Crystal & Symmetry & System & Theory & Remark & A(¹²¹Sb) principal value (smallest in magnitude) [MHz] & Intermediate-magnitude principal value of the ¹²¹Sb hyperfine tensor [MHz] & ¹²¹Sb A-tensor eigenvalue with the largest absolute value [MHz] \\
\hline
β-Si3N4 & P63/m & Sb on Si's site, charge 0, spin 1/2, about Cs symmetry, nucleus: Sb with 4 N at 1.99 to 2.03 Å, part of the defect and with the most spin & DFT-HSE06 & this charge is never the stable one; the isotropic part lacks core polarization & 9760 & 9837 & 10196 \\